First-principles data

compound & system & method & remark & common logarithm of the infinite-dilution permeability in mol m⁻¹ s⁻¹ Pa⁻¹ at T = 200 °C (median of 5 supercells) & common logarithm of the infinite-dilution permeability in mol m⁻¹ s⁻¹ Pa⁻¹ at T = 400 °C (median of 5 supercells) & common logarithm of the infinite-dilution permeability in mol m⁻¹ s⁻¹ Pa⁻¹ at T = 900 °C (median of 5 supercells) \\
\hline
SiO$_{2}$ (amorphous, low density) & one HF molecule & transition-state theory on r2SCAN on r2SCAN+rVV10 geometries & not checked against measurements; the glass is a bond-switching model; uncertain by an order of magnitude or more; a real film may be far more permeable; in some cells one of the path's saddles is unconfirmed, so the barrier may be too low, or a lower path may be missing & -13.1 & -13.4 & -13.4 \\